RbLaS2 (space group R-3m), (11-20) surface, 8.5 Å film; CHGNet 0.3.0+D3(BJ) (machine-learned potential); surface formation energy 0.7 J m-2
Sr5Ga2 (space group C2/c), (001) surface, 8.1 Å film; r2SCAN+D3(BJ); surface formation energy 0.6 J m-2
Co2PtNi8 (space group C2/m), (100) surface, 6.1 Å film; HSE06 hybrid DFT (remark: doubtful: it includes the strain energy of another functional's geometry); surface formation energy 1.9 J m-2
(001)-oriented SrZrO₃ surface (space group C2/c), 11.1 Å film; optB88-vdW (remark: doubtful: it includes the strain energy of another functional's geometry); surface formation energy 1.2 J m-2
(100)-oriented LaPd₄Sn₂ surface (space group P4₂/mnm), 12.0 Å film; HSE06 hybrid DFT (remark: doubtful: it includes the strain energy of another functional's geometry); surface formation energy 1.3 J m-2
(001)-oriented IrAsTe surface (space group P2₁/c), 12.4 Å film; r2SCAN+SOC (remark: doubtful: it includes the strain energy of another functional's geometry); surface formation energy 1.0 J m-2
(100)-oriented TlAsSe₃ surface (space group P2₁), 19.1 Å film; HSE06 hybrid DFT (remark: doubtful: it includes the strain energy of another functional's geometry); surface formation energy 0.2 J m-2
(100)-oriented CsHO surface (space group Pnma), 4.4 Å film; r2SCAN+rVV10; surface formation energy 0.3 J m-2
(110)-oriented Ba₂LaRhO₆ surface (space group Fm3̄m), 6.0 Å film; r2SCAN+D3(BJ) (remark: doubtful: it includes the strain energy of another functional's geometry); surface formation energy 1.2 J m-2
(010)-oriented Cd₂Hg₃STe₄ surface (space group Cm), 4.5 Å film; r2SCAN meta-GGA; surface formation energy 0.2 J m-2
(112̄0)-oriented BaLaAu₄ surface (space group P6/mmm), 7.1 Å film; r2SCAN meta-GGA; surface formation energy 0.9 J m-2
(001)-oriented Mg₈In₃ surface (space group C2/m), 11.1 Å film; DFT-LDA (remark: doubtful: it includes the strain energy of another functional's geometry); surface formation energy 0.9 J m-2
(112̄0)-oriented PtAg₃ surface (space group R3̄m), 7.0 Å film; EAM (force field); surface formation energy 1.4 J m-2
(100)-oriented La₆ZnIn₅ surface (space group Cmmm), 8.2 Å film; HSE06 hybrid DFT (remark: doubtful: it includes the strain energy of another functional's geometry); surface formation energy 0.9 J m-2
CoNi2 (space group P-3m1), (0001) surface, 18.0 Å film; EAM (force field); surface formation energy 1.8 J m-2
(100)-oriented NbPd surface (space group C2/m), 9.1 Å film; HSE06 hybrid DFT (remark: doubtful: it includes the strain energy of another functional's geometry); surface formation energy 2.0 J m-2